Simulation summary

strontium zinc antimonide Sr₃Zn₄Sb₄ [C2/m], neutral vacancy on the Zn sublattice, 33-atom cell, from the pure elements; PBE (remark: doubtful: it includes the strain energy of another functional's geometry); formation energy E_f: -0.69 eV
cesium rhenium chloride Cs₂ReCl₆ [Fm-3m], neutral vacancy on the Re sublattice, 36-atom cell, from the pure elements; PET-OMat-S (machine-learned potential); formation energy E_f: 6.22 eV
RbCsGeF₆ [F-43m], neutral interstitial O atom, 36-atom cell, from the pure elements; MACE-MPA-0 (machine-learned potential); formation energy E_f: 1.97 eV
ordered Sb₂Se₀.₅Te₂.₅ [P-1], neutral interstitial H atom, 30-atom cell, from the pure elements; rev-vdW-DF2; formation energy E_f: 1.16 eV
zirconium molybdenum nitride ZrMoN₂ [P-6m2], neutral interstitial H atom, 32-atom cell, from the pure elements; r2SCAN; formation energy E_f: 0.46 eV
titanium molybdenum nitride TiMo₃N₄ [P-6m2], neutral vacancy on the Mo sublattice (site 1 of 2), under +1.5% of biaxial strain in the (0001) plane, 32-atom cell, from the pure elements; PBE; formation energy E_f: 2.07 eV
Cd₂MgSeTe₂ [P3m1], neutral vacancy on the Mg sublattice, 24-atom cell, from the pure elements; PET-OMat-S+D3(BJ) (machine-learned potential); formation energy E_f: 3.84 eV
HfTiCN [R3m], neutral vacancy on the Hf sublattice, 28-atom cell, from the pure elements; PBEsol (remark: doubtful: it includes the strain energy of another functional's geometry); formation energy E_f: 5.97 eV
spinel Ga₂ZnO₄, neutral antisite Zn on the Ga sublattice, 28-atom cell, from the pure elements; SevenNet-0 (machine-learned potential); formation energy E_f: 2.65 eV
SnSi₅C₄Ge₂ [P1], neutral vacancy on the Si sublattice (site 2 of 5), 24-atom cell, from the pure elements; PET-MAD-S 1.6 (machine-learned potential); formation energy E_f: 0.18 eV
ordered Cd₀.₇₅Zn₀.₂₅S [P-43m], neutral vacancy on the Zn sublattice, 32-atom cell, from the pure elements; PBE+D3(BJ) (remark: doubtful: it includes the strain energy of another functional's geometry); formation energy E_f: 4.26 eV
aluminum tantalum niobium oxide Al₂TaNbO₈ [Cm], neutral vacancy on the O sublattice (site 8 of 8), 36-atom cell, from the pure elements; r2SCAN; formation energy E_f: 6.81 eV